First-principles data

We ran AM05 on Cu4ZnCdSi2S4Se4 [P1] (remark: doubtful: it includes the strain energy of another functional's geometry) and found that its energy of mixing from Cu2ZnSiS2Se2 and Cu2CdSiS2Se2 in the C2 structure is 4.404 meV/atom.